Computed values

compound	symmetry	case	theory	remark	isotropic ⁷⁵As hyperfine coupling a [MHz]	axial ⁷⁵As hyperfine coupling b (A∥ = a + 2b) [MHz]
zinc-blende GaAs	#216	gallium-site beryllium paired with an arsenic-site vacancy (BeGa–VAs), charge -1, spin 1/2, about Cs symmetry, nucleus: As with 4 Ga at 2.45 to 2.49 Å, 2.49 Å from the atom with the most spin	HSE	this charge is never the stable one; the isotropic part lacks core polarization; in a test radical the isotropic part was over 25% off the all-electron value	127	16.1